First-principles data

## alpha-quartz O2Si (P3221), pair made of a substitutional Sn impurity at the Si site and a Na interstitial defect, charge +1
DFT (r2SCAN) results
remark: such values missed their lab check
initial-state Si 2p ΔBE referenced to the defect-free host (1 atom, distance to defect center 4.0 Å, algebraic minimum over 2 nonequivalent sites at that distance): 0.53 eV
initial-state Si 2p core-level shift (CLS, binding-energy scale) from pristine bulk for one atom in the shell 4.0 Å from the defect center, higher in value of the shell's 2 site classes: 0.88 eV

## N2OSi2 (Cmc21), substitutional vanadium impurity at the Si site, charge +1
DFT (r2SCAN) results
remark: such values missed their lab check; the frozen core may make Si's shifts 10 to 20% too large
initial-state Si 2p ΔBE referenced to the defect-free host (1 atom, distance to defect center 3.0 Å, algebraic minimum over 2 nonequivalent sites at that distance): 0.74 eV
Si 2p BE(defective) − BE(pristine), initial state only, 3-atom mean for the higher-valued of 2 kinds of site at 3.0 Å from the defect centre: 0.85 eV
ΔE_B(Si 2p) relative to the perfect crystal (initial state, mean of 2 atoms 3.1 Å from the defect centre): 0.80 eV
initial-state Si 2p core-level binding energy shift relative to the pristine crystal for an atom 3.3 Å from the defect center: 0.56 eV

## ZrSiO4 (I41/amd), F on O's site next to a vacancy of Zr, charge -1
DFT (r2SCAN) results
remark: such values missed their lab check; the frozen core may make Si's shifts 10 to 20% too large
initial-state Si 2p core-level binding energy shift relative to the pristine crystal for an atom 2.7 Å from the defect center: 0.34 eV
initial-state Si 2p core-level binding energy shift relative to the pristine crystal for an atom 2.9 Å from the defect center: -0.77 eV